Calculated properties

Formula	Space group	Method	Abbe number ν_d calculated with HSE06 bands	Electronic dielectric constant ε_∞ (HSE06, IPA)	HSE06 absorption coefficient at 193 nm [per μm]	measured
molybdenum(VI) oxide	Pc, no. 7	HSE06 with independent particles	15.8	5.26	112.22	MoO3 (Pnma): electronic permittivity = 5.31